First-principles data

bare (100) face of TiN, reaction ZrCl4 → ZrCl3* + Cl*, A = 1.16 nm² per cell
functional: optB88-vdW//r2SCAN+rVV10
remark: not checked against measurements
reaction energy (from the separated reactants to the adsorbed products): -2.21 eV